First-principles data

With rev-vdW-DF2//r²SCAN+rVV10, we obtain for the etch step (*Ge)GeCl3 + Cl(g) → *Ge• + GeCl4(g) (Cl• breaking the last Ge-Ge back bond; once the site has reacted with 2 Cl2) on 2×1-reconstructed Si₀.₅Ge₀.₅(100) surface, one Cl per dimer atom (at a site where one Ge atom starts bonded to Cl at 2.17, Cl at 2.17, Cl at 2.18, Ge at 2.57 Å, 1.22 nm² cell) (remark: not checked against measurements; includes the strain of a crowded layer; one random arrangement of the alloy; without the halogen atom's spin-orbit coupling) a binding energy of the reactant on the surface before reaction (negative if bound) of -0.47 eV, an E_rxn, isolated reactants to isolated products of -3.19 eV and a reaction energy from the separated reactants to the adsorbed products, before desorption of -3.51 eV.
With r²SCAN+rVV10, we obtain for the reaction Si2H6(g) + H* → Si2H5* + H2(g) (exchange with a surface group; the molecule's Si atom gives one of its own H atoms to the leaving group, and takes the surface's) at a surface Si atom on Si(001)-2x1:H (2.36 nm² cell) (remark: not checked against measurements) a pre-reaction adsorption energy, negative when bound of -0.34 eV, an energy of reaction between isolated reactants and isolated products of -0.30 eV, a reaction energy from separated reactants to adsorbed products, before desorption of -0.35 eV and a desorption energy of the volatile product of 0.05 eV.
Calculations on the etch step (*O)SiF3 + HCl(g) → *OH + SiClF3(g) (HCl breaking the last Si-O back bond; once the site has reacted with 1 HF) on hydroxylated (0001) surface of α-quartz SiO₂ with 9.7 geminal silanol groups nm⁻² (1.44 nm² cell) with HSE06-D3(BJ)//r²SCAN+rVV10 (remark: not checked against measurements) yield a binding energy of the reactant on the surface before reaction (negative if bound) of -0.29 eV, an E_rxn, isolated reactants to isolated products of 0.25 eV, a reaction energy from the separated reactants to the adsorbed products, before desorption of -0.15 eV and an energy to desorb the gaseous product of 0.40 eV.
Calculations on the reaction O-H* + Ti(OiPr)4 → O-Ti(OiPr)3* + iPrOH (first ligand exchange) on 2×1-reconstructed Ge(100) with OH and H sharing each dimer and no alternation of the OH side along the row (1.28 nm² cell) with rev-vdW-DF2//r²SCAN+rVV10 (remark: not checked against measurements) yield a pre-reaction adsorption energy, negative when bound of -1.14 eV, an energy of reaction between isolated reactants and isolated products of -0.78 eV, an energy of the separated products relative to the separated reactants, at the best site found of -0.83 eV, a reaction energy from separated reactants to adsorbed products, before desorption of -1.17 eV and a desorption energy of the volatile product of 0.39 eV.